Relaxed structures from a DFT study of the reaction Si-H* + Zr(NMe2)4 → Si-NMe2* + ZrH(NMe2)3 (ligand's swap with surface hydrogen) on Si(100)-(2×1), with one H on each dimer atom

They can include metastable forms, forms that only their symmetry keeps from distorting, and reference structures, such as a clean host or a free molecule. Many lattices were held, and may come from another functional. Learned potentials proposed many of the starting structures, and made any amorphous part.

A slab (2 C, 29 H, 1 N and 56 Si atoms), relaxed in r2SCAN+rVV10 with the first 32 atoms held:
88
Lattice="10.8715 0 0 0 10.8715 0 0 0 30" pbc="T T F"
H 0.806 0.806 6.005
H 6.239 0.804 6
H 1.912 1.912 6.005
H 7.35 1.914 6
H 3.524 3.524 6.005
H 8.957 3.522 6
H 4.63 4.63 6.005
H 10.068 4.632 6
H 0.804 6.239 6
H 6.242 6.242 6.005
H 7.348 7.348 6.005
H 1.914 7.35 6
H 3.522 8.957 6
H 8.959 8.959 6.005
H 4.632 10.068 6
H 10.066 10.066 6.005
Si 0 0 6.928
Si 5.436 0 6.928
Si 2.718 2.718 6.928
Si 8.154 2.718 6.928
Si 0 5.436 6.928
Si 5.436 5.436 6.928
Si 2.718 8.154 6.928
Si 8.154 8.154 6.928
Si 4.077 1.359 8.287
Si 9.513 1.359 8.287
Si 1.359 4.077 8.287
Si 6.795 4.077 8.287
Si 4.077 6.795 8.287
Si 9.513 6.795 8.287
Si 1.359 9.513 8.287
Si 6.795 9.513 8.287
Si 8.13 0.023 9.643
Si 5.46 2.693 9.642
Si 10.848 2.74 9.641
Si 8.176 5.415 9.642
Si 2.695 5.458 9.642
Si 0.022 8.13 9.641
Si 5.414 8.178 9.642
Si 2.741 10.849 9.641
Si 1.359 1.358 10.914
Si 4.077 4.074 10.914
Si 6.799 6.801 10.918
Si 9.51 9.509 10.915
Si 6.793 1.357 11.085
Si 9.508 4.073 11.079
Si 1.359 6.794 11.08
Si 4.08 9.516 11.079
Si 2.718 2.715 12.23
Si 5.439 5.435 12.224
Si 8.153 8.161 12.242
Si 0.001 10.866 12.225
Si 8.153 2.714 12.484
Si 10.868 5.43 12.474
Si 2.723 8.155 12.473
Si 5.44 10.866 12.488
Si 9.591 1.276 13.718
Si 4 1.433 13.725
Si 1.43 3.998 13.716
Si 6.716 4.153 13.722
Si 4.156 6.721 13.71
Si 9.44 6.863 13.718
Si 6.886 9.453 13.744
Si 1.289 9.586 13.712
Si 2.207 0.504 14.938
Si 0.506 2.208 14.937
Si 4.911 3.242 14.933
Si 3.214 4.941 14.924
Si 7.645 5.944 14.937
Si 5.942 7.648 14.93
Si 10.385 8.64 14.927
Si 8.705 10.368 14.985
H 8.077 1.998 16.172
H 2.58 0.123 16.334
H 0.125 2.587 16.33
H 5.261 2.899 16.342
H 2.843 5.317 16.321
H 8.018 5.567 16.334
H 5.547 7.999 16.328
H 10.788 8.257 16.314
N 8.428 10.844 16.624
C 7.812 1.251 16.927
H 6.714 1.184 16.968
H 8.601 8.888 17.386
C 8.146 9.847 17.645
H 7.065 9.688 17.777
H 8.163 1.619 17.9
H 8.56 10.169 18.609

A slab (2 C, 29 H, 1 N and 56 Si atoms), relaxed in r2SCAN+rVV10 with the first 32 atoms held:
88
Lattice="10.8715 0 0 0 10.8715 0 0 0 30" pbc="T T F"
H 0.806 0.806 6.006
H 6.239 0.804 6
H 1.912 1.912 6.006
H 7.35 1.914 6
H 3.524 3.524 6.006
H 8.957 3.522 6
H 4.63 4.63 6.006
H 10.068 4.632 6
H 0.804 6.239 6
H 6.242 6.242 6.006
H 7.348 7.348 6.006
H 1.914 7.35 6
H 3.522 8.957 6
H 8.959 8.959 6.006
H 4.632 10.068 6
H 10.066 10.066 6.006
Si 0 0 6.928
Si 5.436 0 6.928
Si 2.718 2.718 6.928
Si 8.154 2.718 6.928
Si 0 5.436 6.928
Si 5.436 5.436 6.928
Si 2.718 8.154 6.928
Si 8.154 8.154 6.928
Si 4.077 1.359 8.287
Si 9.513 1.359 8.287
Si 1.359 4.077 8.287
Si 6.795 4.077 8.287
Si 4.077 6.795 8.287
Si 9.513 6.795 8.287
Si 1.359 9.513 8.287
Si 6.795 9.513 8.287
Si 8.131 0.023 9.644
Si 5.46 2.693 9.643
Si 10.848 2.74 9.642
Si 8.176 5.415 9.643
Si 2.696 5.458 9.642
Si 0.023 8.13 9.642
Si 5.415 8.178 9.642
Si 2.741 10.849 9.642
Si 1.358 1.358 10.915
Si 4.077 4.074 10.915
Si 6.799 6.801 10.92
Si 9.511 9.509 10.916
Si 6.794 1.357 11.085
Si 9.508 4.073 11.08
Si 1.36 6.794 11.081
Si 4.081 9.516 11.08
Si 2.718 2.715 12.231
Si 5.44 5.434 12.226
Si 8.153 8.161 12.243
Si 0.001 10.865 12.228
Si 8.153 2.713 12.486
Si 10.869 5.429 12.475
Si 2.725 8.155 12.474
Si 5.441 10.866 12.489
Si 9.591 1.275 13.722
Si 4.001 1.433 13.724
Si 1.43 3.997 13.717
Si 6.716 4.153 13.725
Si 4.157 6.72 13.712
Si 9.441 6.861 13.718
Si 6.887 9.453 13.747
Si 1.29 9.586 13.712
Si 2.209 0.504 14.939
Si 0.507 2.207 14.939
Si 4.912 3.24 14.934
Si 3.214 4.94 14.926
Si 7.647 5.944 14.939
Si 5.943 7.647 14.933
Si 10.388 8.638 14.927
Si 8.706 10.366 14.99
H 8.052 1.983 16.178
H 2.585 0.123 16.333
H 0.127 2.586 16.333
H 5.264 2.895 16.343
H 2.843 5.316 16.323
H 8.021 5.565 16.336
H 5.548 7.999 16.33
H 10.794 8.252 16.312
N 8.434 10.836 16.632
C 7.812 1.238 16.943
H 6.715 1.16 17.007
H 8.648 8.886 17.396
C 8.171 9.835 17.653
H 7.093 9.651 17.782
H 8.18 1.613 17.907
H 8.574 10.165 18.619

A slab (2 C, 29 H, 1 N and 56 Si atoms), relaxed in r2SCAN+rVV10 with the first 32 atoms held:
88
Lattice="10.8715 0 0 0 10.8715 0 0 0 30" pbc="T T F"
H 0.806 0.806 6.005
H 6.239 0.804 6
H 1.912 1.912 6.005
H 7.35 1.914 6
H 3.524 3.524 6.005
H 8.957 3.522 6
H 4.63 4.63 6.005
H 10.068 4.632 6
H 0.804 6.239 6
H 6.242 6.242 6.005
H 7.348 7.348 6.005
H 1.914 7.35 6
H 3.522 8.957 6
H 8.959 8.959 6.005
H 4.632 10.068 6
H 10.066 10.066 6.005
Si 0 0 6.928
Si 5.436 0 6.928
Si 2.718 2.718 6.928
Si 8.154 2.718 6.928
Si 0 5.436 6.928
Si 5.436 5.436 6.928
Si 2.718 8.154 6.928
Si 8.154 8.154 6.928
Si 4.077 1.359 8.287
Si 9.513 1.359 8.287
Si 1.359 4.077 8.287
Si 6.795 4.077 8.287
Si 4.077 6.795 8.287
Si 9.513 6.795 8.287
Si 1.359 9.513 8.287
Si 6.795 9.513 8.287
Si 8.131 0.023 9.643
Si 5.461 2.694 9.642
Si 10.848 2.74 9.642
Si 8.177 5.412 9.641
Si 2.696 5.458 9.642
Si 0.024 8.131 9.641
Si 5.414 8.177 9.641
Si 2.739 10.85 9.642
Si 1.353 1.355 10.919
Si 4.078 4.074 10.914
Si 6.796 6.795 10.913
Si 9.514 9.513 10.915
Si 6.798 1.361 11.084
Si 9.509 4.072 11.08
Si 1.36 6.794 11.08
Si 4.079 9.515 11.078
Si 10.863 0 12.239
Si 2.719 2.714 12.228
Si 5.439 5.435 12.226
Si 8.159 8.151 12.228
Si 5.439 0 12.481
Si 8.159 2.712 12.49
Si 10.87 5.429 12.473
Si 2.723 8.155 12.475
Si 9.572 1.264 13.745
Si 4.002 1.435 13.724
Si 1.433 3.997 13.712
Si 6.719 4.154 13.722
Si 4.156 6.72 13.714
Si 9.44 6.862 13.714
Si 6.874 9.433 13.717
Si 1.289 9.585 13.715
Si 2.208 0.505 14.937
Si 0.505 2.209 14.931
Si 4.915 3.24 14.933
Si 3.215 4.937 14.925
Si 7.648 5.944 14.939
Si 5.944 7.644 14.936
Si 10.385 8.641 14.926
Si 8.653 10.318 14.985
H 6.138 10.862 16.195
H 2.583 0.128 16.334
H 0.153 2.601 16.328
H 5.265 2.891 16.341
H 2.841 5.312 16.321
H 8.026 5.569 16.334
H 5.562 8.024 16.329
H 10.768 8.244 16.315
N 8.179 10.582 16.627
C 6.879 0.266 16.952
H 6.902 1.365 17.019
H 10.144 10.459 17.373
C 9.174 0.013 17.642
H 9.305 1.097 17.781
H 6.532 10.749 17.918
H 8.873 10.455 18.606

A free molecule (6 C, 19 H, 3 N and 1 Zr atoms), relaxed in r2SCAN+rVV10:
29
pbc="F F F"
H 1.876 0.619 -1.631
Zr 0.479 0.158 -0.417
C 1.303 2.153 1.503
N 0.116 1.781 0.755
C -1.005 2.654 1.002
H 1.651 3.165 1.248
H 1.134 2.116 2.59
H 2.135 1.467 1.277
H -1.294 2.648 2.065
H -1.873 2.334 0.419
H -0.776 3.697 0.733
C 1.391 -1.668 2.09
N 1.126 -1.418 0.694
C 1.397 -2.567 -0.15
H 1.175 -0.776 2.683
H 2.443 -1.946 2.261
H 0.771 -2.49 2.478
H 1.19 -2.332 -1.207
H 2.45 -2.88 -0.098
H 0.772 -3.433 0.12
C -1.955 -1.524 -1.717
N -1.156 -0.339 -1.521
C -1.616 0.792 -2.305
H -1.57 -2.347 -1.11
H -3.004 -1.356 -1.428
H -1.956 -1.846 -2.77
H -0.977 1.672 -2.129
H -1.581 0.588 -3.385
H -2.647 1.08 -2.047
